First-principles data

## first transition state in the aqueous cleavage of the Zr-O bond of Zr(OSiH3)2(OH)-OSiH3 (a cluster model of a silicate of Zr) by HF with H3O⁺, 3 further explicit waters, etchant at 1 mol/L, its parts already together, a path on which the metal first binds the new group; at this point: Zr-F forms
ωB97M-V/SMD//B3LYP-D4 results
Zr-O Wiberg bond order (bond to the leaving group): 0.83
intrinsic atomic orbital charge on the central Zr: 1.75 e
intrinsic atomic orbital charge on the leaving O: -0.92 e
Zr-F Wiberg bond order (forming bond): 0.15

## the second intermediate in the aqueous cleavage of the Zr-O bond of Zr(OH)3-OZr(OH)3 (a cluster model of ZrO2) by HF2⁻ with NH4⁺, 3 further explicit waters, etchant at 1 mol/L, its parts already together, a path on which the metal first binds the new group; at this point: with the bond whole and a new group other than water on the metal
ωB97M-V/SMD//B3LYP-D4 results
Zr-O Wiberg bond order (bond to the leaving group): 0.88

## transition state in the aqueous cleavage of the Zr-O bond of Zr(OSiH3)2(OH)-OSiH3 (a cluster model of a silicate of Zr) by water, 3 further explicit waters, in pure water, hydrolysis; at this point: Zr-O breaks
ωB97M-V/SMD//B3LYP-D4 results
Zr-O Wiberg bond order (bond to the leaving group): 0.03
intrinsic atomic orbital charge on the central Zr: 1.77 e
intrinsic atomic orbital charge on the leaving O: -0.89 e

## aqueous-phase TS2 for Zr-O bond dissociation of the Zr silicate cluster Zr(OSiH3)2(OH)-OSiH3 by H3PO4, 3 further explicit waters, etchant at 1 mol/L, a path on which the metal first binds the new group; at this point: H transfer
ωB97M-V/SMD//B3LYP-D4 results
Zr-O Wiberg bond order (bond to the leaving group): 0.40
intrinsic atomic orbital charge on the central Zr: 1.76 e
intrinsic atomic orbital charge on the leaving O: -0.93 e

## first intermediate on the O–O-bond-retaining H2O2 route for aqueous cleavage of the Zr–O bond of ZrF3–OZr(OH)3 (cluster model of ZrO2), 3 further explicit waters, etchant at 1 mol/L, a path on which the metal first binds the new group; at this point: with the bond whole and a new group other than water on the metal
ωB97M-V/SMD//B3LYP-D4 results
Zr-O Wiberg bond order (bond to the leaving group): 0.47

## first intermediate in the aqueous cleavage of the Zr-O bond of Zr(OH)3-OZr(OH)3 (a cluster model of ZrO2) by F⁻, 1 further explicit water, etchant at 1 mol/L, a path on which the metal first binds the new group; at this point: with the bond whole and a new group other than water on the metal
ωB97M-V/SMD//B3LYP-D4 results
Zr-O Wiberg bond order (bond to the leaving group): 0.85
intrinsic atomic orbital charge on the central Zr: 1.77 e
intrinsic atomic orbital charge on the leaving O: -0.86 e
Zr-F Wiberg bond order (new bond): 0.60

## the third transition state in the aqueous cleavage of the Zr-O bond of Zr(OH)2F-OZr(OH)3 (a cluster model of ZrO2) by H2O2 (keeping its O-O bond), 3 further explicit waters, etchant at 1 mol/L, a path on which the metal first binds the new group; at this point: H transfer
ωB97M-V/SMD//B3LYP-D4 results
Zr-O Wiberg bond order (bond to the leaving group): 0.87
intrinsic atomic orbital charge on the central Zr: 1.69 e
intrinsic atomic orbital charge on the leaving O: -0.82 e

## first transition state in the aqueous cleavage of the Zr-O bond of ZrF3-OSi(OH)3 (a cluster model of a silicate of Zr) by H3PO4, 3 further explicit waters, etchant at 1 mol/L, a path on which the metal first binds the new group; at this point: Zr-O forms
ωB97M-V/SMD//B3LYP-D4 results
Zr-O Wiberg bond order (bond to the leaving group): 0.69
intrinsic atomic orbital charge on the central Zr: 1.87 e
intrinsic atomic orbital charge on the leaving O: -0.97 e
Zr-O Wiberg bond order (forming bond): 0.08